Computed values

At the r²SCAN+rVV10 level, ZnO-WO3-SnO2 glass (molar ratio 69:19:12) (remark: a learned potential made the glass) shows a density of 6.23 g/cm3. At the r²SCAN+rVV10 level, amorphous Si31As19Se37Te13 (remark: a learned potential made the glass) shows an optical dielectric constant of 6.66 and a static dielectric constant of 8.91.